DFT results

Fe5Si in P-3m1, (01-12)-oriented surface
functional: RPBE
hydrogen adsorption energy calculated with the RPBE functional: -0.66 eV
sulfur adsorption energy calculated with the RPBE functional: -2.35 eV
DFT-RPBE ΔΔE_ads(H − S): 1.69 eV